r2SCAN predicts that monoclinic Sr2ZnAsN in P21/m, No. 11 has a net magnetic moment of 0.0 μB/atom. r²SCAN+rVV10 gives rhombohedral MgZrSe3 in R-3, No. 148 a net magnetic moment of 0.0 μB/atom. r2SCAN gives Hf3MoN6 in P-62m a net magnetic moment of 0.0 μB/atom. PBEsol gives tetragonal YFe2B2 in I4/mmm, No. 139 a net magnetic moment of 0.0 μB/atom. r2SCAN predicts that orthorhombic Sc4ZrN2 in Imm2, No. 44 has a net magnetic moment of 0.2 μB/atom. r2SCAN gives trigonal TaVB2C in P3m1, No. 156 a net magnetic moment of 0.0 μB/atom. r2SCAN gives Mn4CoGe in Cmmm a net magnetic moment of 0.0 μB/atom. r2SCAN predicts that tetragonal YThCoC2 in I4mm, No. 107 has a net magnetic moment of 0.0 μB/atom. r2SCAN gives monoclinic NbFe2Rh3 in C2/m, No. 12 (remark: the magnetic order is undecided) a net magnetic moment of 1.1 μB/atom. r²SCAN+rVV10 gives orthorhombic HgBH3Te in Pnma, No. 62 a net magnetic moment of 0.0 μB/atom. r²SCAN+rVV10 predicts that monoclinic Y2Sc2ZrP3 in C2/m, No. 12 (remark: the magnetic order is undecided) has a net magnetic moment of 0.0 μB/atom. r²SCAN+rVV10 gives SnWO5 in Cmcm a net magnetic moment of 0.0 μB/atom. r²SCAN+rVV10 gives In2VAsSe6 in P-1 (remark: the magnetic order is undecided) a net magnetic moment of 0.2 μB/atom. r2SCAN predicts that trigonal LaInGa2O6 in P-31m, No. 162 has a net magnetic moment of 0.0 μB/atom. r²SCAN+U predicts that orthorhombic Cu3ZnBeO5 in Pmna, No. 53 has a net magnetic moment of 0.0 μB/atom. r²SCAN+rVV10 predicts that tetragonal Ni2Cu3Bi3 in P4/mmm, No. 123 has a net magnetic moment of 0.0 μB/atom.